We ran r2SCAN meta-GGA on the (11-20) surface of LaInO3 (P63cm) (ending in InO2 over La2O2) and found that its perpendicular relaxation of the outermost oxygen atoms away from the slab's central plane is -0.03 angstrom and its perpendicular relaxation of the outermost indium atoms away from the slab's central plane is -0.31 angstrom.
When the (0001) surface plane of SrZn2Sb2 (P-3m1, #164) (top layer Zn, then Sb) is calculated with r²SCAN+rVV10, the perpendicular relaxation of the outermost zinc atoms away from the slab's central plane is -0.33 angstrom.
We ran r²SCAN+rVV10 on the (100) surface of CsAl(NH2)4 (P4/n) (ending in H over NH) and found that its perpendicular relaxation of the outermost hydrogen atoms away from the slab's central plane is 0.07 angstrom.
We ran r2SCAN meta-GGA on the (100) surface of Bi2GaO5 (C2/c) (ending in O over Bi) and found that its perpendicular relaxation of the outermost oxygen atoms away from the slab's central plane is -0.14 angstrom.
We ran r2SCAN meta-GGA on the (010) surface plane of IrIn2 (Fddd, #70) (top layer a half layer of Ir2In2, then In) and found that its perpendicular relaxation of the outermost iridium atoms away from the slab's central plane is -0.37 angstrom and its perpendicular relaxation of the outermost indium atoms away from the slab's central plane is 0.11 angstrom.
We ran r²SCAN+rVV10 on the (010) surface plane of ordered AgTe0.5Se0.5S (Cc, #9) (top layer S, then Ag) and found that its perpendicular relaxation of the outermost sulfur atoms away from the slab's central plane is -0.06 angstrom.
We ran r2SCAN meta-GGA on the (10-10) surface of 2H-CuInO2 (P63/mmc) (ending in CuO2 over 2 In) and found that its perpendicular relaxation of the outermost copper atoms away from the slab's central plane is -0.12 angstrom and its perpendicular relaxation of the outermost oxygen atoms away from the slab's central plane is -0.03 angstrom.
We ran r2SCAN meta-GGA on the (010) surface plane of farringtonite magnesium phosphate (P2_1/c, #14) (top layer a half layer of Mg, then O) and found that its perpendicular relaxation of the outermost magnesium atoms away from the slab's central plane is -0.55 angstrom.
We ran r2SCAN meta-GGA on the (13-40) surface plane of thallium(I) arsenate (Tl3AsO4) (P6_3, #173) (top layer a half layer of Tl2O2, then 2 Tl, AsO3, a half layer of Tl2O2 and 2 Tl) and found that its perpendicular relaxation of the outermost oxygen atoms away from the slab's central plane is -0.13 angstrom and its perpendicular relaxation of the outermost thallium atoms away from the slab's central plane is -0.17 angstrom.
When the (001) surface of FeB-type YPt (Pnma) (ending in YPt over YPt) is calculated with r2SCAN meta-GGA, the perpendicular relaxation of the outermost platinum atoms away from the slab's central plane is -0.18 angstrom and the perpendicular relaxation of the outermost yttrium atoms away from the slab's central plane is -0.13 angstrom.
When the (001) surface plane of PuSn2 (I4_1/amd, #141) (top layer Sn, then Pu) is calculated with r2SCAN meta-GGA, the perpendicular relaxation of the outermost tin atoms away from the slab's central plane is -0.17 angstrom.
When the (001) surface plane of Li2SnS3 (C2/c, #15) (top layer a half layer of Li, then 3 S) is calculated with r2SCAN meta-GGA, the perpendicular relaxation of the outermost lithium atoms away from the slab's central plane is -0.63 angstrom.